Crystal  Symmetry  Case  Theory  Remark  Result
Th4Ge3Bi  I4/mmm  (100) facet  r2SCAN meta-GGA  on (100), N next to Th, H to Ge and Th  barrier to splitting adsorbed NH3 in r2SCAN 1.00 eV; transition-state energy for splitting NH3 in r2SCAN -0.08 eV; energy of NH3's fragments side by side in r2SCAN -0.74 eV
Sc2AsS  I4_1/amd  (001) facet  r2SCAN meta-GGA  on (001), N next to Sc, H to As and Sc  barrier to splitting adsorbed NH3 in r2SCAN 1.61 eV; barrier to splitting gaseous NH3 in r2SCAN 0.78 eV; energy of NH3's fragments side by side in r2SCAN 0.68 eV; transition-state energy for splitting NH3 in r2SCAN 0.78 eV
Co2CrGe Heusler alloy  -  (110) facet  r2SCAN meta-GGA  on (110), N next to Co and Cr, H to Co  barrier to splitting adsorbed NH3 in r2SCAN 0.84 eV; transition-state energy for splitting NH3 in r2SCAN -0.25 eV
TiNi14Si  C2/m  (001) surface  r2SCAN meta-GGA  on the TiNi8Si3 side of (001), N next to Ti, H to Ni and Ti  barrier to splitting adsorbed NH3 in r2SCAN 0.92 eV; transition-state energy for splitting NH3 in r2SCAN -0.45 eV
Ca4GeSi  Pmc2_1  (010) facet  r2SCAN meta-GGA  on (010), N next to Ca, H to Ca and Si  barrier to splitting adsorbed NH3 in r2SCAN 0.61 eV; transition-state energy for splitting NH3 in r2SCAN -0.18 eV
Tb2PbO  P4/nmm  (001) facet  r2SCAN meta-GGA  on (001), N next to Tb, H to Pb and Tb  barrier to splitting adsorbed NH3 in r2SCAN 1.55 eV; barrier to splitting gaseous NH3 in r2SCAN 0.59 eV; energy of NH3's fragments side by side in r2SCAN 0.47 eV; transition-state energy for splitting NH3 in r2SCAN 0.59 eV
Li4CaO  P4/nmm  (001) facet  r2SCAN meta-GGA  on the CaO side of (001), N next to Ca, H to Ca and O  barrier to splitting adsorbed NH3 in r2SCAN 0.47 eV; transition-state energy for splitting NH3 in r2SCAN -0.11 eV
ScNi14Si  P4/mmm  (101) facet  r2SCAN meta-GGA  on the ScNi7 side of (101), N next to Sc, H to Ni and Sc  barrier to splitting adsorbed NH3 in r2SCAN 0.88 eV; transition-state energy for splitting NH3 in r2SCAN -0.29 eV
La2PbBi  Cmcm  (010) facet  r2SCAN meta-GGA  on the La side of (010), N next to La, H to La and Pb  barrier to splitting adsorbed NH3 in r2SCAN 1.05 eV; barrier to splitting gaseous NH3 in r2SCAN 0.29 eV; transition-state energy for splitting NH3 in r2SCAN 0.29 eV
Fe5Sn7  I4mm  (101) surface  r2SCAN meta-GGA  on the first side of (101), next to Fe  barrier to splitting adsorbed NH3 in r2SCAN 1.06 eV; transition-state energy for splitting NH3 in r2SCAN -0.04 eV
Nd5NSe4  C2/m  (10-1) facet  r2SCAN meta-GGA  on (10−1), N next to Nd, H to N and Nd  barrier to splitting adsorbed NH3 in r2SCAN 0.55 eV; transition-state energy for splitting NH3 in r2SCAN -0.31 eV
LaCuGeN  P4/nmm  (001) facet  r2SCAN meta-GGA  on (001), nearest to N  barrier to splitting adsorbed NH3 in r2SCAN 0.29 eV; transition-state energy for splitting NH3 in r2SCAN -0.39 eV